First-principles data

Hg₂GeSiAs₄(116) surface (space group I4̄, tetragonal); r2SCAN+rVV10; surface energy σ 0.7 J/m2
Cu2MgGeSeS3 (space group Cm), (010) surface; r2SCAN meta-GGA; surface energy σ 0.7 J/m2
NbICl₃(103) surface (space group Immm, orthorhombic); r2SCAN+rVV10; surface energy σ 0.3 J/m2
HoCd3Pb (space group Imma), (100) surface; r2SCAN meta-GGA; surface energy σ 0.7 J/m2
CuGdLiTe₄(103) surface (space group Pmm2, orthorhombic); r2SCAN meta-GGA; surface energy σ 0.1 J/m2
double perovskite IrZnLa₂O₆(111) surface; r2SCAN meta-GGA; surface energy σ 1.3 J/m2
Nb₂Si(211) surface (space group I4/mcm, tetragonal); r2SCAN meta-GGA; surface energy σ 2.5 J/m2
A15 IrMo₃(111) surface; r2SCAN meta-GGA; surface energy σ 3.0 J/m2
Cs₂S₃(001) surface (space group Cmc2₁, orthorhombic); r2SCAN+rVV10; surface energy σ 0.2 J/m2
SnTiBa₂O₆(210) surface (space group Fm3̄m, cubic); r2SCAN meta-GGA (remark: may be polar); surface energy σ 1.5 J/m2
V₃Ti₂C₄(001) surface (space group C2/m, monoclinic); r2SCAN meta-GGA; surface energy σ 2.5 J/m2
Fe₈Mn(022̄1) surface (space group R3̄, rhombohedral); r2SCAN meta-GGA; surface energy σ 2.4 J/m2
RhSc₆Te₂(101̄0) surface (space group P6̄2m, hexagonal); r2SCAN meta-GGA; surface energy σ 0.8 J/m2
SbTe₅(011) surface (space group P2/m, monoclinic); r2SCAN+rVV10 (remark: perhaps lowered by a distortion); surface energy σ 0.3 J/m2
AlSiCN(101̄1) surface (space group P3m1, trigonal); r2SCAN+rVV10 (remark: may be polar); surface energy σ 3.5 J/m2
InPd₂Sm₂(110) surface (space group P4/mbm, tetragonal); r2SCAN meta-GGA; surface energy σ 1.2 J/m2
NbBa₂TlO₆(111̄) surface (space group C2/m, monoclinic); r2SCAN meta-GGA; surface energy σ 1.0 J/m2
Mo₄Ta(114) surface (space group I4/mmm, tetragonal); r2SCAN meta-GGA; surface energy σ 3.3 J/m2
Ag2CdGeS4 (space group I-4), (110) surface; r2SCAN meta-GGA; surface energy σ 0.5 J/m2
FeRu₂Si(111) surface (space group Fm3̄m, cubic); r2SCAN meta-GGA; surface energy σ 3.0 J/m2
Mo₃N₂(011̄2) surface (space group R3̄m, rhombohedral); r2SCAN meta-GGA; surface energy σ 2.8 J/m2
CrY₃O₆(0001) surface (space group R3̄, rhombohedral); r2SCAN meta-GGA (remark: may be polar); surface energy σ 1.6 J/m2
Hf₃ScSi₄(012) surface (space group Pm, monoclinic); r2SCAN meta-GGA; surface energy σ 1.5 J/m2
In5Te (space group P-1), (101) surface; r2SCAN+rVV10; surface energy σ 0.5 J/m2
GaEr₂S(111) surface (space group Cmcm, orthorhombic); r2SCAN+rVV10; surface energy σ 1.1 J/m2
TiPbS₂(011̄2) surface (space group R3̄m, rhombohedral); r2SCAN meta-GGA; surface energy σ 0.4 J/m2
NaCl-type PaC(100) surface; DFT (PBEsol); surface energy σ 1.5 J/m2
SrO3 (space group Aea2), (100) surface; r2SCAN meta-GGA; surface energy σ 0.6 J/m2
Ru₂Sc₇Te₂(010) surface (space group Imm2, orthorhombic); r2SCAN meta-GGA; surface energy σ 0.7 J/m2
NiCoLaAs₂(102) surface (space group I4̄m2, tetragonal); r2SCAN meta-GGA; surface energy σ 0.9 J/m2
Ta3AlC2 (space group P63/mmc), (20-21) surface; r2SCAN meta-GGA; surface energy σ 2.5 J/m2
Pd₂₁Ge₈(100) surface (space group I4₁/a, tetragonal); r2SCAN+rVV10; surface energy σ 1.8 J/m2